Pb3O2Br2 (Pnma) was studied in r²SCAN+rVV10, where its highest vibration at Γ, without the longitudinal shift equals 489 cm⁻¹, its strongest Raman line between 120 and 400 cm⁻¹ equals 139 cm⁻¹, its scattering efficiency of the strongest Raman line between 120 and 400 cm⁻¹ equals 459.3 10⁻⁹ per cm and steradian, its share of the strongest Raman line between 120 and 400 cm⁻¹ in the spectrum's area equals 21 % and its scattering efficiency of all the Raman lines between 120 and 400 cm⁻¹, longitudinal ones aside equals 620.2 10⁻⁹ per cm and steradian. a TlIn2I3(0001) slab (P-3m1, no. 164) was studied in r²SCAN+rVV10, where its surface energy equals 0.24 J/m².